Computed values

formula; system; functional; remark; result
densified amorphous SiO2; one CH4 molecule, at one cell's bottleneck, in a ring of 7 Si and 7 O atoms, centred 1.84 Å from the nearest atom of the undisturbed glass, closest contact H to O 1.99 Å, at the transition state; r²SCAN+rVV10; the glass is a bond-switching model; "7th highest harmonic normal-mode frequency of the gas species with the glass network fixed 1410 cm-1; 8th highest harmonic normal-mode frequency of the gas species with the glass network fixed 1400 cm-1; 9th highest harmonic normal-mode frequency of the gas species with the glass network fixed 1390 cm-1; 10th highest harmonic normal-mode frequency of the gas species with the glass network fixed 740 cm-1; 11th highest harmonic normal-mode frequency of the gas species with the glass network fixed 560 cm-1; 12th highest harmonic normal-mode frequency of the gas species with the glass network fixed 500 cm-1"
amorphous porous organosilicate (SiCOH) with a 2:3 molar ratio of methyl groups to silicon (Si₂₇C₁₈O₄₅H₅₄ structural model); one HF molecule, static geometry at the minimum-energy site of one simulation cell, centre 2.54 Å from the closest atom of the guest-free glass, closest contact H···O = 1.69 Å; r²SCAN+rVV10; the glass is a bond-switching model; "ω_harm of the guest (highest mode, fixed host) 3550 cm-1; 2nd highest harmonic normal-mode frequency of the gas species with the glass network fixed 730 cm-1; 3rd highest harmonic eigenfrequency of the guest with the glass immobilised 680 cm-1; 4th highest harmonic normal-mode frequency of the gas species with the glass network fixed 180 cm-1; 5th highest harmonic normal-mode frequency of the gas species with the glass network fixed 70 cm-1; 6th highest harmonic normal-mode frequency of the gas species with the glass network fixed 40 cm-1"